Formula  Case  Theory  Remark  Initial-state contribution to the O 1s binding energy shift from the average over O atoms in the defect-free film [eV]  Defect-induced initial-state shift in the O 1s binding energy of the same atom [eV]
amorphous ternary oxide containing indium and gallium in a mole ratio of 3 to 1  O atom (bonded to 3 In and 1 Ga; 2.65 Å from the defect) at interstitial H (charge -1; as a hydroxyl; nearest metals In at 2.4 Å, In at 2.6 Å, In at 2.8 Å, In at 2.8 Å and In at 3.5 Å)  r2SCAN  not checked against measurements; a learned potential made the glass; it may ionize in a larger cell; metals trap two of the electrons, and in HSE06 such forms are almost never as stable as charge +1; includes a lasting rearrangement of the glass; without the cell's charged background, about 0.2 eV higher per unit of positive charge; with the core hole its sign may differ  -0.12  -0.09